According to r2SCAN+rVV10, one N2 molecule in a-SiO₂ with OH:Si = 1:6 (Si₃₆O₇₅H₆ cell) (lowest-energy site in one cell, centered 3.21 Å from the nearest atom of the pristine glass, shortest contact N–O 3.01 Å) (remark: not checked against measurements; the glass is a bond-switching model) has an incorporation energy E_inc (free-gas reference, negative means bound) of -0.29 eV and an E_sol(with ZPE) − E_sol(without ZPE) of 0.02 eV.